{"formula": "1.56 at.% Be-substituted Ge (Fd-3m, impurity density 6.8×10²⁰ cm⁻³)", "case": "non-SOC calculation, ordered array of neutral impurities, host at its undoped r2SCAN lattice constants, conduction band edge defined at L", "xc": "LAK on r2SCAN geometries", "remark": "not checked against measurements", "Fermi velocity relative to that of the undoped band, corrected for supercell zone folding": 0.99, "band-unfolding weight on the Fermi surface [%]": 92, "Be-projected weight of the band at EF [%]": 2.8, "projected weight of the undoped band on the atom to be replaced, at the Fermi surface [%]": 1.6}
{"formula": "SiC (polytype 4H, P63mc) with 7.6×10²⁰ cm⁻³ of Pb impurities at 1.56% occupancy of the C sublattice", "case": "neutral dopant in a periodic supercell, hexagonal site with 4 Si neighbors, undoped r2SCAN lattice parameters, 3m site symmetry, without SOC", "xc": "r²SCAN", "remark": "not checked against measurements; another form is close in energy, and other methods may prefer it", "doped-to-undoped conduction band velocity ratio at the filling level for one electron per dopant, corrected for supercell band folding": 0.96, "fraction of spectral weight remaining in the unfolded conduction band at the one-electron-per-dopant filling level [%]": 94, "site-projected CB weight on Pb (at the filling level for 1 electron/dopant) [%]": 3.0, "fraction of the conduction band on the replaced host atom prior to doping, at the filling level for one electron per dopant [%]": 0.3}